First-principles data

- CoNiAgIr intermetallic (#25), +1% axial strain along [010] at fixed cross-section: r2SCAN density of electronic states g(E) within roughly 0.2 eV on either side of the Fermi level 0.896 states/eV per atom, average band velocity magnitude at EF 2.670 10⁵ m/s, spin polarization near the Fermi level -54.76 %, maximum site-projected spin moment 2.162 μB, strain-induced change in total energy 1.322 meV atom⁻¹, uniaxial tensile stress (negative in compression) 3.116 GPa